According to HSE06 (relaxed in HSE06), O-vacancy defect in a-InGaZnO₄ cooled at 270 K ps⁻¹ (electron chemical potential at the CBM, ½O₂ as the reservoir) (remark: a learned potential made the glass; not checked against measurements) has a sample-to-sample σ of the lowest-site formation energy plus long-range migration barrier, q = +2 of 0.18 eV.